First-principles data

lanthanum ruthenium lead silicide (La2Ru2PbSi) (space group P4mm, no. 99); revTPSS; density of states within about 0.2 eV of the Fermi energy: 0.861 states/eV per atom
niobium molybdenum chromium carbide (NbMoCr3C2) (space group Cm, no. 8), -2% axial strain in the [001] direction; r²SCAN (remark: doubtful: the average over energy may be far from the value at the Fermi level itself, and can even change the other way); density of states within about 0.2 eV of the Fermi energy: 0.574 states/eV per atom
A15 V3Au (space group Pm-3n, no. 223), +2% axial strain in the [110] direction; GGA-PBEsol; density of states within about 0.2 eV of the Fermi energy: 1.742 states/eV per atom; strain energy: 2.634 meV atom⁻¹; uniaxial stress (tension positive): 3.251 GPa
Ti3Co4 intermetallic (space group I4/mmm, no. 139); AM05; density of states within about 0.2 eV of the Fermi energy: 1.320 states/eV per atom; spin polarization around the Fermi energy: -39.21 %; maximum local spin moment: 1.184 μB